Simulation summary

[rev-vdW-DF2//r2SCAN+rVV10] bare W(110), reaction Ru(dmbd)(CO)3 → Ru(dmbd)(CO)2* + CO* (Ru(dmbd)(CO)3 = tricarbonyl(2,3-dimethylbutadiene)ruthenium), 1.13 nm² cell (remark: not checked against measurements): reaction energy (from the separated reactants to the adsorbed products) = -4.82 eV
[r2SCAN+rVV10//rev-vdW-DF2] splitting of chemisorbed SiClF3 into adsorbed SiClF2 and a fluorine adatom on Si-terminated CoSi2(111) (remark: not checked against measurements): reaction energy (each species adsorbed separately) = -0.58 eV
[B2GP-PLYP-D3(BJ)//ωB97X-D3(BJ)] gas-phase dissociative electron attachment e⁻ + MeN=CH2 → H2CN + CH3⁻, parent molecule: N-methylmethanimine (remark: not checked against measurements): thermochemical threshold energy at 0 K = 3.06 eV
[r2SCAN+SOC + Boltzmann transport with a constant relaxation time] half-Heusler MgCuSb, at the r2SCAN equilibrium geometry (remark: the same calculation in r2SCAN missed its lab check on Hall coefficients for a constant mean free path): ordinary weak-field Hall coefficient at 295 K (negative if electron-like) = -8.08 ×10⁻¹⁰ m³/C
[transition-state theory on optB88-vdW//r2SCAN+rVV10] amorphous HfO2 surface bearing 6.7 OH groups per nm², reaction O-H* + Ru(tmm)(CO)3 → O-Ru(CO)3(tmm·H)* (Ru(tmm)(CO)3 = tricarbonyl(trimethylenemethane)ruthenium) at a full inhibitor layer of trimethoxy(propyl)silane (bound by Si(nPr)(OMe)3 + H* → SiC5H13O2* + CH4O; 2.5 per nm²), 10 Pa gas pressure, 1.19 nm² cell (remark: not checked against measurements; from a constrained structure, not a true saddle; one patch of a glass that a learned potential made; the final products' energy is unknown; with estimated vibrations): log10 of the net rate per site in s⁻¹, ignoring competing reactions (150 °C) = -37.1, log10 of the net rate per site in s⁻¹, ignoring competing reactions (250 °C) = -30.3, log10 of the net rate per site in s⁻¹, ignoring competing reactions (350 °C) = -25.7
[optB88-vdW//rev-vdW-DF2] SiH3SiH2 adsorbed on Ni/Si-terminated NiSi(111) precovered with 1.9 acac per nm², 1.54 nm² cell, acac: acetylacetonate (remark: the same calculation in rev-vdW-DF2 missed its lab check on clean surfaces; the clean surface's cell may differ in width): change in adsorption energy from the clean surface (positive if weaker) = 0.18 eV
[TASK on r2SCAN geometries] Ge (Fd-3m) substitutionally doped with 1.4×10²¹ cm⁻³ Al (3.12 at.%), periodic dopants in the neutral charge state, undoped r2SCAN lattice vectors, spin-orbit effects omitted, bottom of the conduction band taken at L (remark: not checked against measurements): shift on doping of the lowest level into which the conduction band edge splits = 0.061 eV, spectral weight of the lowest level into which the conduction band edge splits = 74 %, shift on doping of the second-lowest level into which the conduction band edge splits = 0.463 eV, spectral weight of the second-lowest level into which the conduction band edge splits = 19 %
[ωB97M-V//ωB97X-D3(BJ)] B(CF3)⁺ + CF3 + 2e⁻ channel in electron ionization of gas-phase B(CF3)2 (remark: not checked against measurements): thermochemical threshold energy at 0 K = 13.40 eV
[HSE06] an O vacancy holding one H in amorphous In-Ga-Zn oxide (In:Ga:Zn = 1:4:1), 24 sampled sites that can trap electrons, Fermi level at the conduction band minimum (remark: a learned potential made the glass; not checked against measurements): share of sites whose stable charge is +1 = 100 %
[optB88-vdW on rev-vdW-DF2 geometries] pristine α-Al2O3(0001), ordered monolayer of the thiol C2H6S (R-SH → RS* + H*, R = ethyl, H* on a surface anion), areal density 2.56 nm⁻², 1-molecule supercell (remark: not checked against measurements): reaction energy per molecule (from the uncoated surface and the gas, negative if favourable) = -1.70 eV
[optB88-vdW//rev-vdW-DF2] dissociation of CH3NH2* into CH3NH* and H* on N-terminated ε-TaN(10-11) (remark: not checked against measurements): reaction energy (each species adsorbed separately) = -1.16 eV
[optB88-vdW//r2SCAN+rVV10] amorphous SiO2 surface bearing 4.1 OH groups per nm², reaction O-H* + MoOCl4 → O-MoOCl3* + HCl at a full inhibitor layer of bis(dimethylamino)dimethylsilane (bound by SiMe2(NMe2)2 + H* → SiC4H12N* + C2H7N; 2.1 per nm²), less one molecule per cell,, simulation cell cross-section 1.45 nm² (remark: not checked against measurements; one patch of a glass that a learned potential made; the adsorbed precursor is ionized, so this holds only at about one per cell; the reference layer relaxed to a lower form; the slab has a lower form): activation barrier (from the adsorbed state) = 1.07 eV
[PBE0-D3(BJ)//ωB97X-D3(BJ)] the gas-phase dissociative ionization e⁻ + iPr-fmd → CH3CHNCHNCH(CH3)2⁺ + CH3 + 2 e⁻, parent molecule: the neutral radical of the N,N'-diisopropylformamidinato ligand (remark: not checked against measurements): thermochemical threshold energy at 0 K = 9.40 eV
[transition-state theory on rev-vdW-DF2//r2SCAN+rVV10] monoclinic ZrO2(-111), hydroxylated (4.5 bridging OH per nm²), reaction O-H* + Mo(NMe2)4 → O-Mo(NMe2)3* + HNMe2 (Mo(NMe2)4 = tetrakis(dimethylamido)molybdenum), 10 Pa gas pressure, 1.33 nm² cell (remark: this method missed its lab check on sticking probabilities; a lower path may exist; its electronic state is in doubt): log10 of the reaction probability per collision (250 °C) = -5.8
[HSE06 (relaxed in HSE06)] an O vacancy holding one H in amorphous In-Ga-Zn oxide (In:Ga:Zn = 5:1:6), mean over sites, Fermi level at the conduction band minimum, against ½O2 and ½H2 (remark: a learned potential made the glass; not checked against measurements): formation energy (charge +1) = 2.66 eV
[rev-vdW-DF2//r2SCAN+rVV10] slab of Si(111) whose top-layer atoms are each capped with one F, etch step (*Si)2SiF2 + HCl(g) → (*Si)SiClF2 + *SiH (HCl breaking the Si-Si back bond; once the site has reacted with 1 F2), supercell cross-section 1.15 nm² (remark: not checked against measurements; an adsorbed atom starts beneath the surface): adsorption energy before reaction (negative if bound) = -0.14 eV